interstitial H near the interface of HfO2 on In-terminated InP(001), 1.5 Å into the InP from interface 2, the lower cation-terminated (001) face of InP against HfO2, bonded to 1 P at charge +1, bonded to 1 P at charge -1 by r2SCAN (remark: one site in one model; one charge is only metastable; the same calculation in HSE06 missed its lab check) -> thermodynamic charge-state transition energy (+1/-1) from the valence band top of InP 1.43 eV